Calculated properties

the (010) Sn4RhLa2 surface in #38 (film 11.5 angstroms in thickness) was studied in PET-MAD-S 1.6 (machine-learned potential) (remark: doubtful: the cell's symmetry or starting geometry may have kept it from a lower structure), where its E_surf equals 1.05 J m⁻².